First-principles data

Compound; Space group; Case; Method; Remark; Formation energy [eV per atom]; observed
ScSbSe2Te2; P-6m2; -; PBE+D3(BJ); -; -0.55; -
PbSi3Ge4; Pm; -; DFT (PBEsol); doubtful: it includes the strain energy of another functional's geometry; 0.17; -
TlZnDy; P6_3/mmc, #194; -; DFT (PBEsol); -; -0.38; -
In2ClBr; P4/mmm, #123; -; WC; -; -0.86; -
Au2K2I3Cl3; Fmm2, #42; -; DFT (PBE); -; -0.89; -
CoMnPI; P3m1, #156; -; PET-OMat-S (machine-learned potential); -; -0.08; -
SnPbAs2; R3m, #160; -; r2SCAN+D3(BJ); doubtful: it includes the strain energy of another functional's geometry; -0.01; -
Sr2HfRuO6; I4/m; -; DFT (PBEsol); doubtful: it includes the strain energy of another functional's geometry; -2.64; -
4H-SiC; P6_3mc, #186; relaxed from P63mc; r2SCAN meta-GGA; -; -0.36; formation enthalpy -66.6 kJ/mol (4H)
WGeSi; C2/m, #12; -; PET-OMAD-S (machine-learned potential); -; -0.23; -
PbHfSr2O6; P4/mmm, #123; -; SevenNet-0 (machine-learned potential); -; -2.52; -
Ti2MgNiO6; R3, #146; -; DFT (PBEsol); -; -2.62; -